diamond cubic Si, substitutional C (CSi), charge 0, Td symmetry, local vibrational mode: the only one, 3-fold degenerate
functional: r2SCAN
harmonic wavenumber: 595 cm-1
harmonic wavenumber (64-site cell, one k-point): 590 cm-1
harmonic wavenumber (¹³C in place of ¹²C at the defect's C): 577 cm-1